Computed values

TeS2 in R-3m, interstitial zinc atom; the study of a defect (r2SCAN+rVV10, against HSE06's band edges); defect's formation energy in mid-gap, under the growth that favours it -0.07 eV; interstitial's formation energy in mid-gap, from its element -2.02 eV
Bi2O2Se in I4/mmm; HSE06 hybrid DFT; net magnetic moment 0.00 μB/atom
Ca2Nd2FeNb3O14 in P2/c; r2SCAN+U; formation energy -3.22 eV/atom
CsK4Bi4 in C2/m; r2SCAN+rVV10; volume 42.9 Å³/atom
L12 TiAl3 in Pm-3m, compare: structure; RPBE against the same structure relaxed again; energy in RPBE above the lower structure in its try's report 34 meV per atom
YHf3N4 in R-3m, face: (0 0 1), rich: N; r2SCAN meta-GGA; surface energy of the lowest termination of (001) at the N-rich limit 1.76 J/m²; work function of the lowest termination of (001) at the N-rich limit 5.79 eV
3R-AgInO2; DD-RSH-CAM with spin-orbit coupling; theoretical excess of the least direct gap over the band gap by DD-RSH-CAM 0.96 eV
Rb3K3Se2S4 in P-62m; r2SCAN+rVV10; formation energy -1.11 eV/atom
AgIn3As2Se2 in P-4m2; HSE06 hybrid DFT; complexity factor of the holes in HSE06 0.6; hole mass in HSE06, in the lightest direction 0.53 mₑ; hole mass in HSE06, in the heaviest direction 0.82 mₑ; least vertical distance from the holes' band to the next, near its edge, in HSE06 0.08 eV; assured complexity factor of the holes in HSE06 0.6; assured density-of-states mass of the holes in HSE06 0.45 mₑ
Zr6MnBi2 in P-62m; r2SCAN meta-GGA; formation energy -0.34 eV/atom
SrCa4Au2O8 in I4/mmm; r2SCAN meta-GGA; net magnetic moment 0.00 μB/atom
Sc5AsS4 in Immm; r2SCAN+rVV10; volume 18.1 Å³/atom
HoTiGe in P4/nmm, (100) surface, slab: large; RPBE; adsorption energy of O by RPBE -3.362 eV
Ta5Al3B in P6_3/mcm, (10-10) slab; the study of adsorption in HSE06 (starting from r2SCAN's structures); adsorption energy of H by HSE06 -0.96 eV; adsorption energy of OH by HSE06 -1.45 eV; adsorption energy of H less that of OH by HSE06 0.49 eV
MnFe4Al in P-1; r2SCAN meta-GGA; formation energy -0.08 eV/atom
SnVO4 in Cmmm; r2SCAN+U (on a learned potential's structures, which DFT didn't relax again where its forces were small, with any size correction from that potential's own relaxations) (remark: here with no correction for the supercell's size); migration barrier for interstitial Cu along the easiest path 0.212 eV